With r²SCAN+rVV10, we obtain for a Mo atom (in a molecule with no bond to the surface; bonded to 4 N) of intact adsorbed Mo(NMe2)4 on amorphous SiO2 surface at a coverage of 4.1 OH per nm² (at a coverage of 0.69/nm²) (remark: one small patch, and a learned potential made the glass; the surface is metastable, as it has a lower form; at best metastable, as a reacted form is lower) a min. Mo-N bond distance of 1.91 Å, a longest Mo–N bond of 1.99 Å and a z − z(top heavy atom of the adsorbate-free surface) of 1.9 Å.
With B2GP-PLYP-D3(BJ)//ωB97X-D3(BJ), we obtain for the gas-phase dissociative ionization e⁻ + AlMe2(SiH3) → AlMe(SiH3)⁺ + CH3 + 2 e⁻ (remark: not checked against measurements) a thermochemical threshold at 0 K of 9.50 eV.
With r2SCAN meta-GGA, we obtain for missing O atom near the interface of amorphous Al2O3 with amorphous In3GaZn2O8 (1.7 Å into the amorphous In3GaZn2O8 from interface 2, total charge +2, reaction: H in the O vacancy + H on a nearby anion → the vacancy + H2) (remark: one path at one site in one model; may include a change elsewhere in the stack; the products have a lower arrangement; only H's modes are counted, with one too many at the saddle; not checked against measurements) a ZPE correction to the forward barrier (H) of -0.093 eV, a ZPE correction to Ea,fwd with D in place of H of -0.066 eV, a ΔE_ZPE,rev (H) of -0.018 eV, a ZPVE correction to the reverse reaction barrier with D of -0.013 eV, a ΔZPE of reaction for H of -0.075 eV and a zero-point energy contribution to ΔE of reaction, with deuterium of -0.053 eV.
Calculations on Nb,N-codoped polar orthorhombic ZrO2 (Pca2₁) with Nb on 12.5% of cation sites and N on 6.25% of anion sites (zero pressure, single Zr28Nb4O60N4 SQS realization, uniform (no nucleation or domain walls) switching through the tetragonal phase) with r²SCAN+rVV10 (remark: the tetragonal structure is distorted) yield a mean anion displacement relative to the cations of 0.575 Å and an average effective charge carried by an anion during switching of -1.98 e.
Calculations on an O vacancy holding two H in amorphous In-Ga oxide (In:Ga = 3:1) with HISS (remark: a learned potential made the glass; not checked against measurements; only 4 of 8 sites gave a value; a larger cell would probably lower r2SCAN's barrier at most sites) yield a SD across sites of the minimum activation barrier for one-step recombination of two metal-bound H into H2 (charge state 0) of 0.11 eV.
With PBEsol + Landauer transport, we obtain for interstitial B at the (112)[1-10] symmetric tilt grain boundary in C11b MoSi2 (solute concentration per unit boundary area: 2.44 nm⁻²) (remark: the same calculation in r2SCAN missed its lab check on pure metals' clean boundaries; may not be converged; sensitive to the cell, as the crystal has few channels) a solute-induced increase in specific grain boundary resistance of -3.2 fΩ m², an area-specific resistance of 10.5 fΩ m², a mean electron reflectivity of 60.2 % and a Landauer conductance per unit cross-sectional area of 0.05749 ×10¹⁵ S/m².
Calculations on adsorbed SiFN(CH3)2 on the Si termination of C49-TiSi2(021) (indexed with a < c < b) with rev-vdW-DF2 (remark: this method missed its lab check) yield an E_form relative to CH4, NH3, SiH4, HF and H2 gases of -0.72 eV.
With r²SCAN on r²SCAN+rVV10 geometries, we obtain for the reaction Si-CH3 + H2 → Si-H + CH4 of one molecule with one Si-CH3 bond in porous OSG (SiCOH) network of composition Si27C18O45H54 with three Si atoms for every two methyl groups (arithmetic mean across 3 typical bonds) (remark: the same calculation in r2SCAN+rVV10 missed its lab check on reaction energies; the glass is a bond-switching model) a net reaction energy (zero at infinitely separated molecule and glass, byproduct evolved as free gas, exothermic negative) of -0.13 eV.
With r²SCAN+rVV10, we obtain for beryllium-doped wurtzite ZnO (25% of cation sites) (single-domain (0001) epitaxial film, +2% biaxial strain, alloy modeled by one Zn36Be12O48 SQS) a clamped-ion e33 of -0.58 C/m2, an internal-strain part of the piezoelectric stress constant e33 of 2.12 C/m2 and an elastic constant C33 without internal-strain relaxation of 323 GPa.
Calculations on an O atom (bonded to 1 Ga and 3 Zn; 2.87 Å from the defect) at an O vacancy (charge 0; the missing O was bonded to 3 In and 1 Ga; nearest metals Ga at 1.4 Å, In at 1.9 Å, In at 2.2 Å, In at 2.6 Å and Ga at 3.4 Å) in a-InGaZnO4 with r2SCAN meta-GGA (remark: such values missed their lab check; a learned potential made the glass) yield an electric quadrupole coupling constant C_Q of the O-17 nucleus of -3.39 MHz and a quadrupolar asymmetry of 0.37.
Calculations on an O atom (neighbours In at 2.10 Å (which has 6 O), In at 2.18 Å (5 O), In at 2.20 Å (6 O), In at 2.22 Å (6 O)) in non-crystalline In-Zn oxide of metal composition In:Zn = 1:1 (non-defective cell, melt-quench realization 1, spectrum broadened by 1 eV, photon energies calibrated using the experimental ZnO peak) with r²SCAN with half a core hole (remark: such values missed their lab check; a learned potential made the glass) yield a leading-edge position of the O K-edge XAS at σ_abs = 0.25 Mb of 531.21 eV, an O K-edge absorption centroid position in the 528–548 eV window of 538.39 eV, a photon energy of the 1st of 2 absorption maxima at the oxygen K edge of 533.8 eV and an energy of the 2nd of 2 peaks in the O K-edge XANES of 538.8 eV.
With a collision-limit estimate on ωB97M-V//PBE0-D3(BJ), we obtain for the gas-phase reaction Ru(dmae)3 → Ru(dmae)2 + dmae (dmae: 2-dimethylaminoethoxo) (remark: not checked against measurements; a ground state's spin is unsure) a log10 of an upper bound on the high-pressure rate constant in s⁻¹ at 200 °C of -7.5, a log10 of an upper bound on the high-pressure rate constant in s⁻¹ at 300 °C of -2.3 and a log10 of an upper bound on the high-pressure rate constant in s⁻¹ at 400 °C of 1.3.